Calculated properties

1. ordered Sn0.125Ge0.25Si0.625 (P3m1, no. 156), -0.8% biaxial strain in the (0001) plane: PBEsol average volume per atom 21.9 Å3/atom